First-principles data

- Al: DFT (LDA) density of states at the Fermi level 0.409 states/eV per atom, average Fermi velocity 14.33 10⁵ m/s
- rock-salt TiN (Fm-3m), at 12 GPa: r²SCAN+rVV10 density of states at the Fermi level 0.390 states/eV per atom, average Fermi velocity 7.657 10⁵ m/s